Calculated properties

RPBE//rev-vdW-DF2 gives atomic Ru bound to the oxygen-modified Ru(0001) surface (11.8 O adatoms per nm²) (slab cell with a surface area of 1.02 nm²) (remark: the same calculation in rev-vdW-DF2 missed its lab check on clean surfaces) a formation energy (against Ru(s)) of 1.88 eV and a change in adsorption energy from the clean surface (positive if weaker) of 0.64 eV.
PBEsol on r²SCAN geometries predicts that Ta vacancy (V_Ta) in amorphous Ru37Ta37N26 (averaged over sites) (remark: not checked against measurements; a learned potential made the glass; only 2 sites gave a value; sites were chosen for an easy hop of the host's atom) has a formation energy (against bulk Ta) of 2.72 eV.